Computed values

AlB5P5As [Pm, monoclinic], +2% uniaxial strain along [010], other dimensions held by HISS -> calculated band gap 1.06 eV
SrNa2SiS3Se [Cm, monoclinic] by PET-MAD-S 1.6 (machine-learned potential) -> energy of formation -1.49 eV/atom
TaWRu4Pt2 [C2/m] by DFT (r2SCAN) -> density of states within about 0.2 eV of the Fermi level 0.663 states/eV per atom
Zr2PdCu2 [I4/mmm, tetragonal] by DFT-PBEsol -> lowest optical phonon at the zone centre (negative if imaginary) 89.13 cm⁻¹
BaGaAlSe4 [P4/nbm] by DFT-PBEsol -> elastic Debye temperature 206.3 K
33R-SiC [R3m], +3% biaxial strain in the (0001) plane by DFT (r2SCAN) -> energy relative to the unstrained cell 33.77 meV/atom, mean in-plane stress, positive in tension 16.43 GPa
ScNi4Cd [F-43m], on the lattice of ScNi4Zn by DFT-PBEsol -> density of states within about 0.2 eV of the Fermi level 0.661 states/eV per atom, Drude plasma energy (mean over directions) 3.880 eV, resistivity times mean free path, ρλ (mean over directions) 11.74 10⁻¹⁶ Ω m²
Sc2Ag3 [I4/mmm], at 10 GPa by mBEEF -> volume 17.6 Å³/atom
SrPt3Zn2 [P6/mmm, hexagonal] by DFT-PBEsol -> resistivity times mean free path, ρλ (in the basal plane) 20.69 10⁻¹⁶ Ω m², resistivity times mean free path, ρλ (along c) 7.761 10⁻¹⁶ Ω m², Poisson's ratio (Hill average) 0.295, longitudinal speed of sound in a polycrystal 4.280 km/s, transverse speed of sound in a polycrystal 2.309 km/s, elastic Debye temperature 294.1 K
SeTe2 [P1, triclinic], -0.5% biaxial strain in the (001) plane by DFT (LDA) -> volume 28.6 Å³/atom
CuMg2As2O8 [P-1, triclinic] by r2SCAN+rVV10 (remark: doubtful) -> mean electron mass 6.89 m_e
CaZrN2 [R-3m], +0.5% biaxial strain in the (0001) plane by PET-OMat-S (machine-learned potential) -> energy relative to the unstrained cell 0.832 meV/atom, mean in-plane stress, positive in tension 1.973 GPa
NaLiCdTiO4 [I-4, tetragonal], +3% biaxial strain in the (001) plane, other dimensions held by DFT (r2SCAN) (remark: without LO-TO splitting) -> top optical phonon 718 cm-1
HfZr5Rh4Cu2 [I4mm, tetragonal] by DFT-PBEsol -> lowest optical phonon at the zone centre (negative if imaginary) 47.12 cm⁻¹
V4FeMo3 [Fmmm] by DFT (r2SCAN) -> density of states within about 0.2 eV of the Fermi level 0.675 states/eV per atom
Ga3AlSb4 [P3m1] by DFT (r2SCAN) (remark: without LO-TO splitting) -> top optical phonon 324 cm-1